DFT results

crystal & symmetry & method & elastic-constant Debye temperature T$_D$ [K] \\
\hline
hafnium zirconium nitride (HfZrN) & Pmn2$_1$ & DFT-PBEsol & 407.9 \\
chromium iron ruthenium nitride (Cr$_4$FeRu$_3$N$_2$) & I4/mmm & MACE-MPA-0 (machine-learned potential) & 560.4 \\
In$_4$Ca$_4$SbAs$_3$ & R3m & PET-OMAD-S (machine-learned potential) & 271.7 \\
RbCsO$_6$Cl$_2$ & R3m & DFT-PBE & 147.6 \\
PtZnSn$_2$ intermetallic & P-3m1 & DFT-PBE & 179.0 \\
Sc4AlGaN6 & C2/m & r2SCAN+D3(BJ) & 853.1 \\
Te$_5$Se$_3$ & I4/mmm & PET-OMat-S (machine-learned potential) & 159.9 \\
LiNa2AgO2 & C2/c & MACE-MPA-0 (machine-learned potential) & 233.2 \\
yttrium scandium aluminum nitride (YSc$_2$Al$_3$N$_6$) & P2/m & PET-MAD-S 1.6+D3(BJ) (machine-learned potential) & 851.0 \\
hafnium zirconium nitride (HfZrN$_2$) & C2/m & DFT-PBE & 550.0 \\
copper indium aluminum oxide (Cu$_2$InAlO$_4$) & C2/m & DFT-PBE & 441.6 \\
yttrium nickel platinum antimonide (Y$_2$NiPtSb$_2$) & P-4m2 & DFT-PBE & 290.3 \\
Mg2SnSiO6 & R3 & rigid-ion Morse (force field) & 608.1 \\
In4GaAs5 & Imm2 & PET-MAD-S 1.6+D3(BJ) (machine-learned potential) & 246.6 \\
La3YZr4O14 & R-3m & SevenNet-0+D3(BJ) (machine-learned potential) & 500.4 \\
Mg$_6$SiSn$_2$ & Immm & PET-OMat-S (machine-learned potential) & 354.0 \\